Calculations on an O atom (bonded to 3 In and 1 Zn; 3.04 Å from the defect) at an O vacancy holding one H (charge +1; as H on metal; the missing O was bonded to 1 In and 3 Zn; nearest metals Zn at 1.9 Å, Zn at 2.0 Å, In at 2.3 Å, Zn at 2.4 Å and Zn at 3.1 Å) in amorphous In-Zn oxide (In:Zn = 1:3) with HSE06 on r2SCAN geometries (remark: such values missed their lab check; a learned potential made the glass) yield a ¹⁷O quadrupole coupling C_Q (eQV_zz/h) of -2.43 MHz.
With r2SCAN + T-matrix and Boltzmann transport, we obtain for substitutional P on the N site (P_{N}) in β-Si3N4 (6h N site, charge +1, 1 unpaired electron, no free-carrier scattering, 1e20 defects/cm³, averaged over directions) (remark: this method missed its lab check on dopants that give free carriers; the defect's scattering is probably a little low; leaves out scattering by the defect's spin or reorientation; this method makes the pure crystal's conductivity far too high) a lattice thermal conductivity κL at room temperature including only the force-constant perturbation of the defect of 87.4 W/m·K.